Simulation summary

When TaNCl2 (space group Imm2) is calculated with HSE06, the theoretical direct gap E_g^dir is 1.31 eV.